CoLa3 (space group Pnma), (100) slab, 3.5 Å thick by HSE06 => density of states within about 0.2 eV of the Fermi level 1.340 states/eV per atom
Al5AuPtLa (space group Imm2), (010) slab, 10.9 Å thick by PBEsol => surface energy 1.40 J/m²
RhZr6As2 (space group P31m), neutral interstitial nitrogen (N(i)), 27-atom cell, chemical potentials of the pure elements by r2SCAN+D3(BJ)-ATM => formation energy -1.73 eV
Hg3CdMgTe5 (space group Imm2) by r2SCAN => formation energy -0.43 eV per atom